Computed values

Si27C18O45H54 model of porous organosilicate glass (SiCOH) with two methyls for every three silicon atoms, one CO2 molecule
functional: r2SCAN+rVV10
remark: not checked against measurements; the glass is a bond-switching model
solution energy at the lowest site (from the free gas, negative if bound, median over 5 cells): -0.41 eV
solution energy at the lowest site with zero-point energy (from the free gas, negative if bound, median over 5 cells): -0.39 eV

Si40O40N18C10H14 model of amorphous SiOCN with 11 at.% hydrogen, one NO molecule
functional: r2SCAN on r2SCAN+rVV10 geometries
remark: not checked against measurements; the glass is a bond-switching model; the search can miss sites where the gas takes an electron or reacts
solution energy at the lowest site (from the free gas, negative if bound, median over 5 cells): -0.15 eV

low-density SiO2 glass, one triplet O2 molecule
functional: PBE0-D3(BJ) on r2SCAN+rVV10 geometries
remark: not checked against measurements; the glass is a bond-switching model; the search can miss sites where the gas takes an electron or reacts
solution energy at the lowest site (from the free gas, negative if bound, median over 5 cells): -0.21 eV

amorphous Si36O75H6 cell representing SiO2 with one OH per six silicon atoms, one Xe atom
functional: PBE0-D3(BJ) on r2SCAN+rVV10 geometries
remark: not checked against measurements; the glass is a bond-switching model
solution energy at the lowest site (from the free gas, negative if bound, median over 5 cells): -0.32 eV